| Compound | Symmetry | System | Theory | Remark | Result |
|---|---|---|---|---|---|
| gaseous MgCp(SMe) | - | name: (cyclopentadienyl)(methanethiolato)magnesium | binary-encounter-Bethe (BEB) theory on G0W0 levels//ωB97X-D3(BJ) | not checked against measurements | total electron-impact ionization cross section at 70 eV 22.1 Å²; total electron-impact ionization cross section at 100 eV 21.0 Å²; total electron-impact ionization cross section at 200 eV 16.0 Å²; total electron-impact ionization cross section at 500 eV 9.12 Å²; total electron-impact ionization cross section at 1000 eV 5.46 Å² |
| self-trapped holes (a peroxide at charge +2) in amorphous In-Ga-Zn oxide (In:Ga:Zn = 2:3:1) | - | Fermi level at the conduction band minimum, against the perfect film | HISS | a learned potential made the glass; not checked against measurements, and a related check on crystals missed | std. dev. across sites of the q = +2 formation energy at the top of the valence band 0.53 eV |
| AlN(10-10) surface with each top-layer Al capped by one NH2 and each top-layer N by one H | - | band of the bend of NH bonded to Al and Hf (mixed with the antisymmetric Al-N stretch of NH bonded to three Al; the lower in wavenumber of 2 such; one mode per cell) at the reacting site after the step N-H* + Hf(NEtMe)4 → N-Hf(NEtMe)3* + HNEtMe, lateral cell size 0.9 nm² | DFT-PBEsol | not checked against measurements; the product may have lower forms; rough, from few k-points | IR band intensity per simulation cell (sum over both field directions parallel to the surface) 200 km/mol |
| amorphous InGaZnO4 | - | In atom (bonded to 6 O; 3.74 Å from the defect) at an O vacancy holding one H (charge -1; as H on metal; the missing O was bonded to 3 In and 1 Zn; nearest metals In at 2.1 Å, In at 2.1 Å, In at 2.4 Å, Zn at 2.4 Å and Zn at 3.0 Å) | LAK on r²SCAN geometries | such values missed their lab check, which had only other elements; a learned potential made the glass; it may ionize in a larger cell; metals trap two of the electrons, and in HSE06 such forms are almost never as stable as charge +1 | nuclear quadrupole interaction constant C_Q(¹¹⁵In) -195 MHz |
| the reaction Ir(C2H4)2(Cp)* → Ir(cyclo[CCHCHCHCH])(C2H4)2* + H* on Ir(211) precovered with 7.7 CO per nm² | - | 1.82 nm² cell | harmonic transition-state theory on optB88-vdW//rev-vdW-DF2 | the same calculation in rev-vdW-DF2 missed its lab check on clean surfaces' barriers; the barrier may be far too high, as the top wasn't joined to the reactant; no saddle, as the path falls straight to the products; may be too fast, as any rise to the separated fragments isn't counted | lg(k_fwd/s⁻¹) at 200 °C -0.2; lg(k_fwd/s⁻¹) at 300 °C 2.0; lg(k_fwd/s⁻¹) at 400 °C 3.5 |
| ZrSiO4 | I4_1/amd | vanadium dopant on a Si site | r²SCAN with HSE06 band edges | such peaks were too low in GaN; this method missed its lab check on levels | free-to-bound emission peak (radiative hole capture, initial q = 0) 2.43 eV |
| bixbyite In2O3 | - | (N_O–N_O) defect complex, charge +2, spin 1, about C2 symmetry, nucleus: In with 6 O at 2.12 to 2.23 Å, 4.83 Å from the atom with the most spin, mean of 2 alike | DD-PBE0 on HSE06 geometries | the sign means little, as η is near 1 | ¹¹⁵In nuclear quadrupole coupling constant -105 MHz |
| YAl3N4 | Cm | Au on Y's site, an ordered alloy | DFT-HSE06 | spin-orbit coupling matters here, and is left out; less sure for a partly filled d or f shell; the host's gap may be too narrow | (2+/0) charge transition level above the VBM 1.12 eV; (2+/0) charge transition level below the CBM 2.61 eV; (0/−) charge transition level above the VBM 1.57 eV; (0/−) charge transition level below the CBM 2.16 eV; (−/2−) charge transition level above the VBM 2.38 eV; (−/2−) charge transition level below the CBM 1.35 eV |
| Pt | Fm-3m | P–vacancy complex, exposed to P2 gas at 1 bar, equilibrium vacancy population, compound formation suppressed | PBEsol on rescaled r²SCAN geometries | not checked against measurements; run without spin, though r2SCAN would give the crystal moments; beyond the dilute limit, so only a formal value | log10 of the phosphorus solubility (atoms per host atom) at 100 °C 12.3; log10 of the phosphorus solubility (atoms per host atom) at 400 °C 5.3; log10 of the phosphorus solubility (atoms per host atom) at 800 °C 2.2 |
| the reaction TiF4* → TiF3* + F* on Si/Ti-terminated C54-TiSi2(131) (axes a < b < c) | - | - | optB88-vdW//rev-vdW-DF2 | the same calculation in rev-vdW-DF2 missed its lab check; the barrier may be too low, as DFT didn't follow the whole path | activation barrier relative to the adsorbed reactant 0.31 eV; transition-state level on the energy profile, with the gas-phase reactant as zero -2.37 eV |
| dissociation of adsorbed CH3CHCH into CH3CCH* and H* on Al-terminated ZrAl3(110) (D0₂₃ structure) | - | - | RPBE//rev-vdW-DF2 | not checked against measurements | reaction energy relative to isolated adsorbed species, without coadsorbate interactions 0.28 eV |
| interstitial H atom close to the interface of amorphous HfO2 with single-layer WSe2 | - | 0.3 Å into monolayer WSe2 from interface 1, bonded to 1 O in charge state +1 and to 1 Hf in charge state -1 | HSE06+D3(BJ) | one site in one model; one charge is only metastable; this method missed its lab check; includes rebonding | ΔQ (+1/0) 9.1 amu^½ Å |
| dissociation of adsorbed CH3CH2I into adsorbed CH2CH2I and H on Mo(110) with 2.3 preadsorbed Cp ligands per nm² | - | simulation cell of 1.75 nm² in the surface plane | rev-vdW-DF2 | not checked against measurements; an adsorbed state may be short-lived | reaction energy relative to isolated adsorbed species, without coadsorbate interactions 0.09 eV |
| wurtzite GaN | P6_3mc | (Cd_Ga–V_N) defect complex, charge 0, atom: N with 3 Ga at 1.90 to 1.91 Å and 1 Cd at 2.24 Å, 2.2 Å from the defect | DFT-r2SCAN | the vacancy's electrons may be shared out unevenly | QTAIM atomic charge of N in the ground state -1.58 e; Δq_Bader(N) relative to the pristine bulk 0.03 e |
| Cr adatom on Ag(100) | - | - | r²SCAN+rVV10 | - | adatom–surface-atom exchange energy -0.240 eV |
| reactant complex (RC) for the ligand-exchange reaction HfH3I + BH3 → HfH4 + BH2I in the gas phase | - | in the singlet electronic state | ωB97X-D3(BJ) | - | order of the additional hydrogen-boron bond between the two reacting species from Mayer analysis 0.67; Hirshfeld charge of the first reactant fragment 0.13 e |
| GaF3(01-12) with an extra GaF3 formula unit | - | reaction Ga(NMe2)3* → Ga(NMe2)3(g) at the added Ga atom (originally bonded to 6 F), lateral cell area of 2.01 nm² | rev-vdW-DF2//r²SCAN+rVV10 | not checked against measurements | desorption energy of the etching product 3.49 eV |
| reactant complex of the gas-phase addition Ta((CH3)3CN)(N(CH3)2)3 + HCl → Ta((CH3)3CNH)(N(CH3)2)3Cl | - | in the singlet electronic state | PW6B95-D3(BJ)//ωB97X-D3(BJ) | not checked against measurements | H_rel (298 K, separated reactants as zero) -34.6 kJ/mol |
| gas-phase silylation MoCp2Cl2 + SiH4 → Mo(SiH3)CpCl2 + CpH | - | - | r²SCAN-D4//ωB97X-D3(BJ) | not checked against measurements | molar reaction enthalpy ΔrH at T = 298 K 90.3 kJ/mol |
| SiHCl2 on Si-terminated NiSi2(111) with 15.6 Ni atoms per nm² preadsorbed | - | simulation cell of 1.15 nm² in the surface plane | r²SCAN+rVV10//rev-vdW-DF2 | the same calculation in rev-vdW-DF2 missed its lab check on clean surfaces | formation energy relative to HCl(g), SiH4(g) and H2(g) -3.87 eV; change in adsorbate binding energy from the clean surface (positive = weakened, negative = strengthened) -1.30 eV |
| gas-phase abstraction TaH3Cp2 + CH3 → TaH2Cp2 + CH4 | - | - | PBE0-D3(BJ)//ωB97X-D3(BJ) | the same calculation in ωB97M-V missed its lab check on transition metals' reaction enthalpies; strong spin-orbit coupling is left out | molar reaction enthalpy ΔrH at T = 298 K -171.0 kJ/mol |
| ZrO2 with the monoclinic P21/c structure and dual cation substitution by Ca (6.25%) and Ta (12.5%) | - | 0 GPa, Zr26Ta4Ca2O64 quasirandom supercell, single configuration | DFT-r2SCAN | not checked against measurements | energy relative to the polar orthorhombic Pca2_1 phase -60.8 meV per formula unit |
| OH-terminated α-cristobalite SiO2(101) with 4.9 single Si-OH groups per nm² | - | band of the Si-O stretch of O bonded to Al and Si (mixed with the Al-O stretch of O bonded to Al and Si; one mode per cell) at the reacting site after the step O-SiMe3* + Al2Me6 → O-Al2Me5* + SiMe4 (earlier: SiMe3(NMe2) binds at O-H and loses NMe2 as HNMe2), lateral cell size 1.6 nm² | DFT-PBEsol | such values missed their lab check in r2SCAN+rVV10; the product may have lower forms | wave number (harmonic) 1071 1/cm |
| a-InZnO (In:Zn = 1:2) | - | Zn atom (bonded to 4 O at 1.99 to 2.04 Å), melt-quench model no. 3, without defects | LAK on r²SCAN geometries | such values missed their lab check; a learned potential made the glass | ⁶⁷Zn quadrupole coupling C_Q (eQV_zz/h) -18.9 MHz |